DFT results

| Formula | Symmetry | System | Method | Remark | Result |
|---|---|---|---|---|---|
| CdO6Pt3 | Cmmm | constrained to the Pt3ZnO6 lattice | r²SCAN | doubtful | electron effective mass 1.92 mₑ |
| CuO6Pb2W | I4/m | [001] axis strained uniaxially by +2% | PBEsol | - | strain averaged over the two transverse directions -0.536 % |